Formula & Space group & Case & Functional & Remark & Result \\
\hline
e + Mo(C2H4) → C2H4+ + Mo- + e (ion-pair production, gas phase) & - & - & r2SCAN-D4//ωB97X-D3(BJ) & not checked against measurements & thermochemical threshold Eth(0 K) 10.73 eV \\
atomic O adsorbed on Ru(0001) precovered with 5.9 I per nm² & - & 1.02 nm² cell & optB88-vdW//rev-vdW-DF2 & the same calculation in rev-vdW-DF2 missed its lab check on clean surfaces & formation energy ΔEf with respect to gaseous H2O and H2 -0.07 eV; shift in adsorption energy vs. the clean surface (positive if weaker) 0.61 eV \\
Rh(acac)(CO)2 adsorbed on Rh(211) & - & acac: acetylacetonate & detailed balance with unit sticking on RPBE//rev-vdW-DF2 & the same calculation in rev-vdW-DF2 missed its lab check on binding energies; some starts fell apart, so it may be short-lived & log10 k_des (s⁻¹) at 200 °C 0.3; log10 k_des (s⁻¹) at 300 °C 3.4; log10 k_des (s⁻¹) at 400 °C 5.6 \\
isolated Co⁰–In⁰ atom pair & - & best candidate found for the electronic ground state & scalar-relativistic r2SCAN & - & highest occupied molecular orbital energy at a separation of 2.2 Å -4.25 eV \\
HCOO(a) → CO2(a) + H(a) on the Ir(211) facet & - & - & harmonic transition-state theory on RPBE//rev-vdW-DF2 & a much lower path may exist & log10 of the rate constant of the forward reaction in s⁻¹ at 200 °C 3.5; log10 of the rate constant of the forward reaction in s⁻¹ at 300 °C 5.2; log10 of the rate constant of the forward reaction in s⁻¹ at 400 °C 6.4; log10 of the site-normalized backward rate constant in s⁻¹ at unit coverages, 300 °C 4.5 \\
isolated Ni⁰–Ge⁰ atom pair & - & lowest state identified, atoms colliding head-on, vs. initial relative kinetic energy & scalar-relativistic LDA & not checked against measurements & minimum approach distance at an energy of 1 eV 1.550 angstrom; minimum approach distance at an energy of 3 eV 1.498 angstrom; minimum approach distance at an energy of 10 eV 1.377 angstrom; minimum approach distance at an energy of 30 eV 1.207 angstrom; minimum approach distance at an energy of 100 eV 0.986 angstrom; minimum approach distance at an energy of 300 eV 0.776 angstrom \\
Si(110) surface with all other surface sites capped by H & - & reaction H2Se(g) → SeH* + H* (dissociative adsorption) at two bonded surface atoms (bare Si and bare Si), 1.25 nm² supercell & r2SCAN+rVV10 & this method missed its lab check on barriers & transition-state energy relative to the adsorbed state 0.05 eV; ETS relative to separated reactants -0.80 eV; backward reaction barrier 2.09 eV \\
AlSb & #216 & intrinsic stacking fault (ISF) on (111), εxx = εyy = +2% with x and y in the plane, one per 49 Å in a periodic cell & TASK on r2SCAN geometries & not checked against measurements; a shift away from the gap comes only from the repetition & calculated BGN 0.127 eV; valence band edge shift with respect to the perfect crystal -0.005 eV; conduction-band-edge shift with respect to the defect-free crystal, ΔE_CBM -0.131 eV \\
(001)-oriented polar orthorhombic HfO2 (space group Pca2_1) between short-circuited (111)-oriented gold electrodes & - & 8 cation planes thick, fcc Au strained to fit the film, abrupt single-domain model, polarization counted from cubic fluorite, at the interface that the polarization points away from & r2SCAN+rVV10 & not checked against measurements; an electrode reconstructed; the film reconstructed here & interface distance d from the film's terminal cations to the electrode's first atomic layer 3.30 angstrom; rumpling of the electrode's first atomic plane 0.29 angstrom; Bader charge per unit area of the electrode half nearer the interface 1.78 e/nm²; avg. Bader charge, outermost film O -1.21 e; maximum height of the film's O atoms above its outermost cation plane 1.26 angstrom \\
GaN(10-10), with one F on each top Ga and one H on each top N & - & etch step *GaF + *N + HF(g) + H2O(g) → *GaF-F + *N-H + H2O(g) (HF splitting its H-F bond over GaF and N, with H2O as the proton's relay), 0.99 nm² supercell & HSE06-D3(BJ)//r2SCAN+rVV10 & not checked against measurements; includes a rearrangement after desorption & desorption energy of the volatile product -0.77 eV \\
second intermediate in the aqueous cleavage of the Si-Si bond of Si(SiH3)(PH2)(OH)-SiH3 (a cluster model of silicon with phosphorus) by F⁻ & - & 3 further explicit waters, etchant at 1 mol/L, associative path; at this point: with the bond broken and a new group on the center & ωB97M-V/SMD//B3LYP-D4 & - & intrinsic atomic orbital partial charge on the central silicon atom 1.23 e; leaving-silicon IAO charge -0.24 e; WBI(Si–F, new bond) 0.59 \\
Al/Cl co-substituted anatase TiO2 with 1 Al on the Ti sublattice and 1 Cl on the O sublattice per 8 f.u. & - & lowest-energy config. found, stress = 0, SG P1, ideal anatase axes, a ≤ b, single domain, const. strain, T = 0 K & GGA-PBEsol & the same calculation in r2SCAN+rVV10 missed its lab check; the cell is polar, so this may be a frozen ferroelectric's response & relative permittivity εr in the b direction from the D–E chord between ±1 MV/cm 61.0; induced polarisation along the b axis at 1 MV/cm, in the stiffer sense 4.67 μC/cm2; stored energy density U under an electric field of 1 MV/cm in the less polarizable sense along b 2.20 J/cm³; b-axis polarization induced by a 1 MV/cm field of the softer polarity 5.95 μC/cm2; Wst (1 MV/cm, E ∥ b, softer sense) 3.08 J/cm³ \\
a-In–Ga–Zn–O with cation ratio In:Ga:Zn = 2:1:2 & - & H atom (of a hydroxyl; nearest O at 0.974 and 2.18 Å; its O has Ga at 2.04 Å (which has 5 O), Ga at 2.07 Å (5 O), Zn at 2.13 Å (5 O)) at interstitial H (charge +1; as a hydroxyl; nearest metals Ga at 2.3 Å, Zn at 2.4 Å, Ga at 2.5 Å, Ga at 2.9 Å and In at 3.3 Å) & HSE06 on r2SCAN geometries & such values missed their lab check, which had only other elements; a learned potential made the glass; includes a lasting rearrangement of the glass & ²H QCC (C_Q) 0.274 MHz; EFG tensor asymmetry 0.04 \\
zb-AlN:Zn,Ta with Zn on 33.3% and Ta on 16.7% of cation sites & - & fully relaxed Al24Zn16Ta8N48 supercell, one special quasi-random structure & GGA-PBEsol & not checked against measurements & a 4.516 angstrom \\
a-In–Ga–Zn–O with cation ratio In:Ga:Zn = 5:1:3 & - & O atom (bonded to 1 In, 1 Ga and 2 Zn; 3.91 Å from the defect) at interstitial H (charge +1; as a hydroxyl; nearest metals Zn at 2.2 Å, Ga at 2.4 Å, In at 2.5 Å, In at 2.8 Å and In at 2.9 Å) & r²SCAN & such values missed their lab check; a learned potential made the glass & nuclear quadrupole coupling constant C_Q of ¹⁷O 4.48 MHz; EFG tensor asymmetry 0.34 \\
free-standing (001) slab of polar orthorhombic (Pca21) Hf0.5Zr0.5O2 with 4 cation layers & - & 1 O²⁻ per 53 Å² in excess on the positive surface with an equal deficit on the negative surface, 1×2 cell, Hf and Zr occupying alternate planes, polar along c & r2SCAN+rVV10 & not checked against measurements; it may have no barrier to the lower form; only metastable & mean cation–anion bond length in cation layer 1 (numbered from the positively polarized face) 2.058 angstrom; mean cation–anion bond length in cation layer 2 (numbered from the positively polarized face) 2.121 angstrom; mean cation–anion bond length in cation layer 3 (numbered from the positively polarized face) 2.137 angstrom; mean cation–anion bond length in cation layer 4 (numbered from the positively polarized face) 2.072 angstrom \\
H interstitial defect in a low-density amorphous InGaZnO4 network (4.75 g cm⁻³) & - & sample #4 (168 atoms), Fermi level at the CBM, relative to ½H2 & HISS & a learned potential made the glass; not checked against measurements & ΔEf of the most stable configuration among the sites, q = +1 -0.75 eV; most-stable-site formation energy (charge -1, only hydridic H counted at -1) -0.44 eV; E_form at the most stable site (OH beside 2 trapped e⁻, q = -1) -0.74 eV \\
SiH2CH3(a) → CH3(a) + SiH2(a), NiSi(111), Ni/Si termination & - & - & optB88-vdW//rev-vdW-DF2 & the same calculation in rev-vdW-DF2 missed its lab check & ETS − EIS, with the adsorbed reactant as initial state 1.00 eV \\
second transition state in the aqueous cleavage of the Si-O bond of Si(OH)3-OAl(OH)3⁻ (a cluster model of a silicate of Al) by HF2⁻ & - & 3 further explicit waters, etchant at 1 mol/L, associative path; at this point: 2 H transfers & B3LYP-D4/C-PCM & continuum solvation is poor at so high a charge & Si–O distance to the leaving group 1.732 angstrom; imaginary frequency magnitude 691 1/cm \\
quartz (SiO2) & #154 & nitrogen atom occupying an oxygen lattice site, most stable geometry for each charge state & DD-r2SCAN & not checked against measurements & V_rel (q = -1, EF = VBM) 4.5 Å3; defect relaxation volume in charge state -1 at EF = E_CBM -16.2 Å3; change in formation energy per unit tensile biaxial strain in the (001) plane for charge state -1 with the Fermi level at the valence band maximum -25 meV/%; lowest slope of formation energy vs. tensile strain among defect orientations, uniaxial stress along [100], charge -1, Fermi level at the valence band maximum -17 meV/%; max ∂E_form/∂ε for [100] uniaxial stress, tension positive, maximum taken over orientations, charge state q = -1, εF = VBM -5 meV/% \\
Si–Si bond cleavage by water in the Si cluster model SiF3-Si(SiH3)3 in the aqueous phase & - & extra explicit H2O: 3, medium: pure water, mechanism: associative & LC-ωPBE-D3(BJ)/SMD//B3LYP-D4 & this method missed its lab check & complexation free energy at 25 °C (reactant complex minus separated reactants) 22.7 kJ/mol; ΔG_TS1 referenced to the separate reactants (Si–O bond making and H transfer, T = 25 °C) 49.9 kJ/mol; free energy of intermediate 1 (adduct) at 25 °C with respect to the separated reactants 4.6 kJ/mol; Gibbs energy change from the separated reactants to transition state 2 (Si–Si bond scission) at 25 °C 84.7 kJ/mol; relative Gibbs energy ΔG of INT2 (bond cleaved, incoming group bound to the central atom, 25 °C, separated reactants as zero) 65.5 kJ/mol; G(TS3, 3 H transfers) − ΣG(isolated reactants) at 25 °C 69.2 kJ/mol \\
the aqueous conversion of [MoO2(C3H4O3)(OH)(H2O)]⁻ (distorted octahedral, singlet, ligand bound by 1 alcohol O and 1 carboxyl O) to [MoO2(C3H4O3)(OH)]⁻ (trigonal bipyramidal, singlet, ligand bound by 1 alcohol O and 1 carboxyl O) & - & balanced by liquid water; ligand, in any protonation state: L-lactate & PBE0-D3(BJ)/SMD//B3LYP-D4 with no outer waters & not checked against measurements & standard Gibbs energy change (ΔG°, 25 °C) -6.8 kJ/mol \\
TiAl3 & I4/mmm & Ge on Al's site, the lowest of the inequivalent sites & r²SCAN & - & net Bader charge of germanium -1.25 e; μ(Ge) 0.0 Bohr magnetons; trace of the relaxation volume tensor -0.8 Å3; shortest germanium-titanium distance 2.63 angstrom; shortest germanium-aluminum distance 2.90 angstrom \\
[Cu(C2H4NO2)2]⁻ dissolved in water & - & distorted T-shaped, singlet, ligand bound by 2 amine N and 1 carboxyl O; ligand, in any protonation state: glycinate & ωB97M-V/SMD//B3LYP-D4 with no outer waters & - & intrinsic atomic orbital partial charge on copper 0.67 e; mean intrinsic atomic orbital charge per glycinate ligand -0.83 e; highest IAO charge on any H atom 0.333 e \\